With r²SCAN+rVV10, we obtain for the reaction In-O + HBr → In-Br + H-O of one molecule with one In-O bond in non-crystalline InGaZnO₄ (at one 2.19 Å bond picked for a low transition state, with the attacked In bonded to 6 O, and the leaving O to 1 Zn and 3 In at angles of 93°, 98° and 128° to the bond, before the molecule comes) (remark: a learned potential made the glass) a partial charge of the attacked indium from Bader analysis of 1.95 e and a QTAIM charge of the leaving O atom of -1.28 e.